We ran r2SCAN meta-GGA on beta′-Gd2Mo3O12 and found that its theoretical density is 4.53 g cm⁻³, its ΔE vs. competing phases is 9 meV atom⁻¹ and its cohesive energy of the solid is 6.16 eV/atom. In the lab, Gd2Mo3O12 (phase not stated) shows a density of 4.6 g/cm³.